DFT results

According to hybrid DFT (HSE06), Ga on Ge's site next to a vacancy of Ge in diamond-cubic Ge (Fd-3m) (at the measured lattice, charge 0, spin 1/2, about Cs symmetry, nucleus: Ga with 3 Ge at 2.42 to 2.43 Å, part of the defect, 3.98 Å from the atom with the most spin) (remark: sensitive to the k-mesh; the isotropic part lacks core polarization) has an isotropic ⁶⁹Ga hyperfine coupling a of 5.97 MHz and an axial ⁶⁹Ga hyperfine coupling b (A∥ = a + 2b) of 0.86 MHz.

At the transition-state theory on r2SCAN+rVV10 level, a single Mo adatom on one layer of pseudomorphic Ir on Cu(111) (remark: not checked against measurements; the added element's arrangement is assumed; the prefactor is assumed, and may be tenfold off) shows a rate per path of hopping in the easiest direction (25 °C) of 320000 s⁻¹.

At the DFT (r2SCAN) level, the oxygen vacancy (V_O) close to the interface of indium-terminated InP(001) with Al₂O₃ (1.1 Å into the amorphous Al2O3 from interface 1, the upper cation-terminated (001) face of InP against Al2O3, total charge +1, reaction: H in the O vacancy → the vacancy + H on a nearby anion) (remark: one path at one site in one model; the end is hardly a minimum; the products have a lower arrangement; the end differs between HSE06 and r2SCAN; only H's modes are counted, with one too many at the saddle; not checked against measurements) shows a zero-point correction to the forward barrier (with hydrogen) of 0.126 eV, a zero-point correction to the forward barrier (with deuterium) of 0.089 eV, a zero-point correction to the reverse barrier (with hydrogen) of -0.001 eV, a zero-point correction to the reverse barrier (with deuterium) of -0.001 eV, a zero-point correction to the reaction energy (with hydrogen) of 0.127 eV and a zero-point correction to the reaction energy (with deuterium) of 0.090 eV.

At the harmonic transition-state theory on RPBE//rev-vdW-DF2 level, the MoF₅* → MoF₄* + F* step on Si-terminated Mo₃Si(110) at a CH₃ precoverage of 5.9 nm⁻² (slab cell with a surface area of 1.35 nm²) (remark: the layer rearranges into a higher form than its reference, and a lower one may exist; the surface itself rearranges; may be too fast, as any rise to the separated fragments isn't counted; further bonds break past the saddle; the reactant is unbound in this method, so this means little) shows a log10 of the forward rate constant in s⁻¹ (200 °C) of 8.6, a log10 of the forward rate constant in s⁻¹ (300 °C) of 9.4 and a log10 of the forward rate constant in s⁻¹ (400 °C) of 9.9.

At the r2SCAN+rVV10 on r2SCAN geometries level, the recoil ejection of Mo from the surface of surface obtained by adding 2.5 F atoms per nm² to bare Mo(100) (Mo given momentum along the outward surface normal, 9 Mo-Mo and 1 Mo-F bonds to the rest of the surface, Δz = 1.70 Å below the highest atom, 0.79 nm² cell, 0 K) (remark: the same calculation in r2SCAN missed its lab check on differences between elements' cohesive energies) shows a frozen-atom removal energy (to take neutral Mo far away with every atom frozen) of 7.55 eV.

According to HSE06 on r2SCAN+rVV10 geometries, ZrO₂ (Pca2₁) doped with Ce at 12.5% of the cation sublattice ((001) thin film, in-plane biaxial strain -2%, one Zr₂₈Ce₄O₆₄ quasirandom supercell, homogeneous ferroelectric switching with the path passing through the tetragonal polymorph) (remark: not checked against measurements) has a switching barrier of 22.9 meV per formula unit.

According to HSE06 on r2SCAN geometries, trisilicon tetranitride (P31c, No. 159) (α-Si₃N₄-type, tension along [21̄1̄0] under uniaxial stress) (remark: on a coarse k-mesh that may miss the band edges) has a band gap (at r2SCAN's highest stress) of 2.86 eV.

According to DFT (r2SCAN), an O atom (bonded to 2 Ga and 1 Zn; 3.79 Å from the defect) at an O vacancy (charge +2; the missing O was bonded to 1 In, 1 Ga and 1 Zn; nearest metals Zn at 2.5 Å, In at 2.8 Å, Ga at 2.9 Å, Ga at 3.2 Å and Zn at 3.3 Å) in amorphous indium gallium zinc oxide with an atomic ratio of In:Ga:Zn = 1:2:1 (remark: not checked against measurements; a learned potential made the glass; without the cell's charged background, about 0.2 eV higher per unit of positive charge; with the core hole its sign may differ) has an initial-state O 1s binding-energy shift (relative to its element's mean in the defect-free film) of 0.02 eV and an initial-state O 1s binding-energy shift (relative to the same atom without the defect) of -0.09 eV.

According to RPBE//r2SCAN+rVV10, the reaction O-H* + O-Ga(OH)2* → (O)2Ga(OH)* + H2O (condensation; following O-H* + GaMe3 → O-GaMe2* + CH4 and then O-GaMe2* + H2O → O-GaMe(OH)* + CH4 and then O-GaMe(OH)* + H2O → O-Ga(OH)2* + CH4; the grafted Ga is bonded to one O and one OH of the surface) on hydroxylated α-Al₂O₃ (0001) with a bridging OH density of 15.3 nm⁻² (A_cell = 1.37 nm²) (remark: not checked against measurements) has a reaction energy (to the separated products) of 0.66 eV, a reaction energy (to the separated products, at the best site found) of 0.05 eV, a reaction energy (to the adsorbed products, before desorption) of 0.34 eV and a desorption energy of the gaseous product of 0.32 eV.

At the LAK on r2SCAN geometries level, an O atom (bonded to 3 In at 2.09 to 2.14 Å) in amorphous indium gallium zinc oxide with an atomic ratio of In:Ga:Zn = 2:1:3 (pristine, quenched model 6) (remark: such values missed their lab check; a learned potential made the glass) shows a quadrupole coupling C_Q of ¹⁷O of 4.79 MHz.

At the RPBE//rev-vdW-DF2 level, the reaction MoCl₄* + SiCl₃* → MoCl₃* + SiCl₄* on Mo/Si-terminated tetragonal MoSi₂(110) (remark: this method puts whole depositions too far uphill) shows a reaction energy (each species adsorbed separately) of 0.70 eV.

At the hybrid DFT (HSE06) level, Os on Zr's site in monoclinic ZrO2 (P21/c) (charge -1, spin 1/2, about C1 symmetry, nucleus: O with 1 Os at 2.02 Å and 2 Zr at 2.04 to 2.09 Å, 2.02 Å from the atom with the most spin) shows a principal ¹⁷O hyperfine value (smallest in size) of 1.89 MHz, a principal ¹⁷O hyperfine value (middle in size) of 4.69 MHz, a principal ¹⁷O hyperfine value (largest in size) of -12.1 MHz and a core-polarization part of the isotropic ¹⁷O hyperfine coupling of 2.47 MHz.